We ran RPBE on rescaled r2SCAN geometries on a freestanding (110) thin film (t = 0.62 nm) of Al2Sc (space group #227) (5 atomic layers, both faces Al-terminated, 300 K, current along [001]) (remark: not checked against measurements; functionals differ widely on its moments) and found that its ballistic conductance per unit width at E − E_F = -0.2 eV is 4.45 G₀/nm, its ballistic conductance per unit width at E − E_F = -0.1 eV is 5.70 G₀/nm, its ballistic conductance per unit width at E − E_F = +0.1 eV is 3.62 G₀/nm and its ballistic conductance per unit width at E − E_F = +0.2 eV is 4.24 G₀/nm.